compound & space group & theory & average volume per atom [Å3/atom] \\
\hline
CuPd2In3 & P4/mmm & PET-MAD-S 1.6 (machine-learned potential) & 17 \\
W2CaSrO8 & I-4 & r²SCAN+rVV10 & 14 \\
Ag4NiZn3 & P4/mmm & BEEF-vdW & 16 \\
ZrCaP2 & R-3m & r²SCAN & 21 \\